C15H16INORu (P-1) | r2SCAN+rVV10 | electrons per atom (filled shells, C 2p) 2.8 | band centre from the valence band top (filled shells, C 2p) -5.61 eV | electrons per atom (filled shells, O 2p) 4.5 | band centre from the valence band top (filled shells, O 2p) -6.44 eV | electrons per atom (filled shells, I 5p) 5.5 | band centre from the valence band top (filled shells, I 5p) -1.41 eV
Ba4PdBi2Sb2 (barium palladium bismuth antimonide) (C2/m) | r2SCAN+SOC | valence spin splitting 0.00 meV | valence spin splitting coefficient α 0.00 eV Å | conduction spin splitting 0.00 meV | conduction spin splitting coefficient α 0.00 eV Å